Calculated properties

AlMo2Re2Zn (space group Cm) was studied in r²SCAN, where its N(E) within ~0.2 eV of EF equals 0.532 states/eV per atom.